[PET-OMat-S+D3(BJ) (machine-learned potential)] Mo₃S₂Se₄ in Cm, +0.75% (001) biaxial strain: cell volume per atom = 19 A^3/atom
[r2SCAN] CuMoNbTi in Pmmm, +1.5% (001) biaxial strain, out-of-plane dimension fixed: density of states within about 0.4 eV of the Fermi energy = 0.858 states/eV per atom, strain-induced change in total energy = 7.541 meV atom⁻¹, average of the two in-plane principal stresses (tension taken as positive) = 5.286 GPa
[LDA] ZnRuBa₂N in P4/mmm (remark: doubtful: it includes the strain energy of another functional's geometry): enthalpy of formation = -0.3 eV per atom
[PBEsol] Ta₅Sc in Cmmm, pressurized to 1 GPa: S-wave velocity of the polycrystalline material = 1.828 km s⁻¹, Debye temperature (elastic) = 233.6 K
[EV93] calcium metavanadate in P4/mmm, at the lattice parameters of CaTa₂O₆ (remark: doubtful: the gap is so narrow that the bands may be crossed or inverted): calculated min. direct gap = 0.422 eV
[r2SCAN+rVV10] Cu₇Ir in P6̄m2: calculated E_g = 0.0 eV
[LDA] Al₄Ni₃Co in Pmmm, -1% (100) biaxial strain: density of states within about 0.2 eV of the Fermi energy = 0.503 states/eV per atom
[HSE06] HgZnSb in P6₃mc (remark: doubtful): density of states within about 0.2 eV of the Fermi energy = 0.405 states/eV per atom
[PET-OMat-S (machine-learned potential)] Al₂Co₈TaW in P3m1: wavenumber of the lowest-lying optical phonon at the Brillouin zone centre (negative if imaginary) = 75.21 1/cm
[HSE06] ZnRh₇ in Fm3̄m: shear modulus (VRH average) = 140.4 GPa, Hill Young's modulus E_H = 358.2 GPa, stiffness matrix element C11 = 404.6 GPa, stiffness matrix element C12 = 197.1 GPa, stiffness matrix element C44 = 171.9 GPa, polycrystalline Poisson's ratio ν (Hill average) = 0.276
[v2-sregTM] BiSn₂TeSe₃ in C2: calculated E_g = 0.0 eV
[PBEsol] V₂HfSiC₄ in P3m1: density of states within about 0.2 eV of the Fermi energy = 0.661 states/eV per atom